Computed values

Nb2Ge (P-62m)
functional: r²SCAN
mean atomic volume: 17.1 Å3/atom